We ran DFT-r2SCAN on the (110) surface of LaYCu2 (Fm-3m) (7.5 Å film) and found that its surface energy σ is 1.0 J/m^2. We ran DFT-r2SCAN on a (11-20)-oriented surface of SeZn (R3m) (9.9 Å slab) and found that its surface energy σ is 0.4 J/m^2. In experiments on SeZn (F-43m), the surface energy is 0.6 J/m² ((110) face, fracture energy, fracture experiments).